Computed values

DFT-r2SCAN run on TiMoNi2Si4 (P2/m) (remark: doubtful: it includes the strain energy of another functional's geometry) finished: formation energy per atom = -0.37 eV atom⁻¹